When a surface In atom (bonded to 3 As, and to Cl of the adsorbate; 0.5 Å below the adsorbate-free surface's top heavy atom) beside intact adsorbed MoO2Cl2 on clean In0.5Ga0.5As(110) (surface coverage 0.69 nm⁻²) is calculated with HSE06 ΔSCF on r2SCAN+rVV10 geometries (remark: its lab check passed, but had no case like this; the alloy is an ordered stand-in), the core-level In 3d5/2 binding-energy shift (relative to the substrate's own line) is 0.22 eV.

We ran r2SCAN ΔSCF on r2SCAN+rVV10 geometries on a surface In atom (bonded to 5 O, and to F of the adsorbate; 1.7 Å below the adsorbate-free surface's top heavy atom) beside reacted HF (split into F (on In) and H (on O)) on hydroxylated bixbyite In2O3(111) substrate with 3.4 × 10¹⁴ bridging OH groups/cm² (surface coverage 0.56 nm⁻²) (remark: its lab check passed, but had no case like this; other products may be lower) and found that its core-level In 3d5/2 binding-energy shift (relative to the substrate's own line) is 0.44 eV, its initial-state part of the In 3d5/2 shift (relative to the substrate's own line) is 0.23 eV and its final-state (screening) part of the In 3d5/2 shift (relative to the substrate's own line) is 0.21 eV.

We ran PBEsol ΔSCF on r2SCAN+rVV10 geometries on an In atom (in CH3In; bonded to C, and to 3 Ta of the surface) of reacted InMe3 (split into CH3In (on Ta) and 2 × CH3 (on Ta)) on uncovered (110) face of tantalum (surface coverage 0.81 nm⁻²) (remark: not checked against measurements; other products may be lower) and found that its core-level In 3d5/2 binding-energy shift (relative to In bonded to 3 C in gaseous InMe3, after adding the adsorbate-free surface's work function) is -1.84 eV.

When a surface In atom (bonded to 3 P, and to N of the adsorbate; 0.4 Å below the adsorbate-free surface's top heavy atom) beside the adsorbed product of the step Ti(NMe2)4 → Ti(NMe2)3* + NMe2* on clean InP(110) (surface coverage 0.68 nm⁻²) is calculated with PBEsol ΔSCF on r2SCAN+rVV10 geometries (remark: its lab check passed, but had no case like this; the product may have lower forms), the core-level In 3d5/2 binding-energy shift (relative to the substrate's own line) is -0.04 eV.